First-principles data

Within r2SCAN+rVV10, cubic KAg3S2 (potassium silver sulfide) [Fd-3m, No. 227] is found to have a density of 5.24 g/cm³, an energy above competing phases of 21 meV/atom and a cohesive energy of 3.24 eV/atom.

Within r2SCAN, CsInCl3 [Fm-3m] is found to have a density of 3.52 g/cm³, an energy above competing phases of 14 meV/atom and a cohesive energy of 3.12 eV/atom.

Within r2SCAN+rVV10, orthorhombic ZnGaAsTe [Pmn21, No. 31] is found to have a density of 5.57 g/cm³, an energy above competing phases of 35 meV/atom and a cohesive energy of 3.02 eV/atom.

orthorhombic Mn4NF5 [Cmmm, No. 65] was studied in r2SCAN+U, where its density equals 4.27 g/cm³.

Within r2SCAN+U, MnCl2 [I-42d] is found to have a density of 2.47 g/cm³. Measurements on MnCl2 (hexagonal, R-3m) find a density of 2.98 g/cm³ (298 K).

Within PBE, monoclinic SrSi2O5 [C2/c, No. 15] (without spin polarization) is found to have a density of 4.23 g/cm³ and a cohesive energy of 6.06 eV/atom.

orthorhombic intermetallic BaCa3Cu [Cmcm, No. 63] was studied in r2SCAN, where its density equals 2.69 g/cm³, its energy above competing phases equals 23 meV/atom, its cohesive energy equals 2.46 eV/atom and its states at Fermi level equals 0.88 per eV per atom.

hexagonal ScPtAs (scandium platinum arsenide) [P63mc, No. 186] was studied in r2SCAN, where its density equals 9.77 g/cm³, its energy above competing phases equals 94 meV/atom, its cohesive energy equals 5.37 eV/atom and its states at Fermi level equals 0.11 per eV per atom.

monoclinic HgSb2Se4 [C2/m, No. 12] was studied in r2SCAN+rVV10, where its density equals 6.47 g/cm³, its energy above competing phases equals 1 meV/atom and its cohesive energy equals 2.73 eV/atom.

Within r2SCAN+rVV10, tetragonal Ba2HfSe4 (barium hafnium selenide) [I4/mmm, No. 139] is found to have a density of 5.93 g/cm³ and a cohesive energy of 5.18 eV/atom.

K3TeO3F3 [R3] was studied in r2SCAN+rVV10, where its density equals 3.48 g/cm³, its energy above competing phases equals 6 meV/atom and its cohesive energy equals 3.84 eV/atom.

hexagonal MgNiPt2B (magnesium nickel platinum boride) [P-62m, No. 189] was studied in r2SCAN, where its density equals 12.29 g/cm³, its cohesive energy equals 5.27 eV/atom and its states at Fermi level equals 0.27 per eV per atom.

Within r2SCAN+U, monoclinic Pb2Fe5O9 (lead iron oxide) [Cm, No. 8] is found to have a density of 6.07 g/cm³.

Within r2SCAN, monoclinic SrSb2 (strontium antimonide) [P21/m, No. 11] is found to have a density of 5.64 g/cm³, an energy above competing phases of -3 meV/atom, a cohesive energy of 3.10 eV/atom and a states at Fermi level of 0.05 per eV per atom.

orthorhombic Ba2GeS4 [Ama2, No. 40] was studied in PBE, where its density equals 3.79 g/cm³, its energy above competing phases equals 28 meV/atom and its cohesive energy equals 4.28 eV/atom. Experimentally, Ba2GeS4 (orthorhombic, Pnma) has a density of 4.185 g/cm³ (calculated from X-ray cell).

orthorhombic NaOH·4H2O [Imm2, No. 44] was studied in r2SCAN+rVV10, where its density equals 1.40 g/cm³, its energy above competing phases equals 26 meV/atom and its cohesive energy equals 3.57 eV/atom.